a mean-field microkinetic model on rev-vdW-DF2 (worse than guessing on published processes) gives thermal ALD of Mo on Mo(321) from Mo((CH3)3CN)2(N(CH3)2)2, then Si2H6 (doses: 10 Pa for 2 s then 100 Pa for 10 s, with 5 s purges) (remark: this model missed its lab check; every site acts as a step edge in the model; the model has no sink for the precursor's carbon, so any that stays limits growth; saturation is unsure, as dense layers rebuild the surface; no growth of Mo, with solid MoSi2 favoured; that may be false, as this functional puts deposition too far uphill) a net Mo deposition per ALD cycle at 100 °C of 0.00 atoms/nm², a net Mo deposition per ALD cycle at 300 °C of 0.00 atoms/nm² and a net Mo deposition per ALD cycle at 400 °C of 0.00 atoms/nm².